DFT results

Calculations on orthorhombic BaSeS3 in Pnma, No. 62 with r2SCAN+rVV10 yield a C44 of 20.6 GPa, a C55 of 23.3 GPa and a C66 of 15.1 GPa. Calculations on tetragonal ordered Sr4As0.5P2.5 in I-4, No. 82 with r2SCAN+rVV10 yield a C11 of 89.4 GPa, a C12 of 21.2 GPa, a C13 of 21.2 GPa, a C33 of 92.0 GPa, a C44 of 19.0 GPa and a C66 of 17.1 GPa.